Computed values

With r²SCAN molecular dynamics, we obtain for the recoil ejection of HfF from the surface of fluorinated monoclinic HfO2(-111), with 18.3 F per nm², then modified (O replaced by 2 F: 2.3 per nm²) (kick along the outward normal to the group HfF as a whole, which has 4 Hf-F and 1 Hf-O bonds to the surface and whose Hf lies 2.01 Å below the highest atom, 1.31 nm² cell at 0 K, one trajectory after a recoil of 11.92 eV, the departing fragment being the kicked atoms with any ligands that hung on them, less any that have broken away) a Δz_frag at t = 15.87 fs of 0.52 Å, a Δz_frag at t = 35.54 fs of 1.06 Å, a Δz_frag at t = 59.54 fs of 1.53 Å, a Δz_frag at t = 92.54 fs of 2.00 Å, a Δz_frag at t = 131.54 fs of 2.51 Å and a Δz_frag at t = 170.54 fs of 3.01 Å.